Computed values

SrN₆ (#70), (010) facet, slab thickness = 5.7 Å by LDA (remark: doubtful: it includes the strain energy of another functional's geometry) -> E_surf 0.4 J m-2
Y₃PdAuAgIn₃ (#143), point defect Y_In×, 27-atom simulation cell by HSE06 -> near-Fermi-level density of states (DOS, window half-width ≈ 0.4 eV) 0.400 states/eV per atom
Ta2Fe3Sn (P63/mmc), neutral Ta vacancy, 36-atom cell by rVV10 -> near-Fermi-level density of states (DOS, window half-width ≈ 0.4 eV) 0.932 states/eV per atom, spin polarization ratio near the Fermi energy 6.75 %, total magnetic moment per cell 28.54 Bohr magnetons, maximum local spin moment 1.728 Bohr magnetons
SrCaRh₂Ge₂ (#99), point defect Pb_Ge (site 2 of 2), with 12.5% lead by PBEsol -> near-Fermi-level density of states (DOS, window half-width ≈ 0.4 eV) 0.589 states/eV per atom
MnNiGe (#62), (001) facet, slab thickness = 14.0 Å by PBEsol -> E_surf 2.1 J m-2
face-centered cubic Pd, point defect Li_Pd, site fraction 1/27 by PET-OMat-S (machine-learned potential) -> substitution energy E_sub -1.2 eV
HfTiS₂Se₂ (#12), point defect N_S, site fraction 1/12 by rVV10 -> substitution energy E_sub 1.0 eV
BaCaSn (#62), (001) facet, slab thickness = 4.8 Å by HSE03 -> EA 1.7 eV